Simulation summary

1. amorphous ternary oxide containing indium and zinc in a mole ratio of 1 to 1, O atom (neighbours In at 2.03 Å (which has 4 O), In at 2.23 Å (5 O), In at 2.30 Å (6 O), In at 2.32 Å (6 O)), defect-free, quenched sample 6, 1 eV broadening, energy scale calibrated to ZnO's measured peak: r2SCAN with a full core hole (remark: such values missed their lab check; a learned potential made the glass) O K-edge onset energy (σ = 0.25 Mb) 530.47 eV, O K-edge XAS centroid (528–548 eV) 538.29 eV, photon energy of the 1st of 4 absorption maxima at the oxygen K edge 534.3 eV, E_peak (O K-edge XAS, 2nd of 4 peaks) 537.4 eV, O K-edge absorption peak energy (3rd of 4 peaks) 540.4 eV, O K-edge XANES peak energy (peak 4 of 4) 544.4 eV
2. MgO(100) with each replaced O exchanged for 2 F, 5.7 per nm², starting from the bare surface, recoil ejection of F from the surface, kick along the outward normal to the F atom, which has 3 F-Mg bonds to the surface and is outermost, 1.41 nm² cell at 0 K, one trajectory after a recoil of 10.26 eV: r2SCAN molecular dynamics (remark: the fragment may still share charge with the slab where its flight was stopped) normal kinetic energy of the F atom at 5.31 fs 9.93 eV, normal kinetic energy of the F atom at 10.78 fs 8.98 eV, normal kinetic energy of the F atom at 15.6 fs 7.89 eV, normal kinetic energy of the F atom at 21.82 fs 6.52 eV, normal kinetic energy of the F atom at 28.63 fs 5.28 eV, normal kinetic energy of the F atom at 34.81 fs 4.41 eV
3. beta-gallium(III) oxide, V_Ga–F_O pair, on the Ga site with 4 O neighbours at a mean 1.84 Å and the O site with 3 Ga neighbours at a mean 1.91 Å, net spin 2 μB at charge 0 and 1 μB at charge -1: r2SCAN meta-GGA offset ΔQ of the potential energy curve minima for charge states 0 and -1 2.27 amu^½ Å, maximum displacement of any atom between the q = 0 and q = -1 geometries 0.19 Å
4. zinc-blende indium phosphide (space group F-43m, #216), In_P, charge +3, spin 1/2, about Cs symmetry, nucleus: In with 4 P at 2.54 to 2.61 Å, 5.8 Å from the atom with the most spin, mean of 2 alike: DD-PBE0 on HSE06 geometries (remark: this charge is never the stable one; the isotropic part lacks core polarization) indium-115 isotropic HFC constant 59.9 MHz, anisotropic ¹¹⁵In hyperfine interaction constant b (A∥ = a + 2b) 9.05 MHz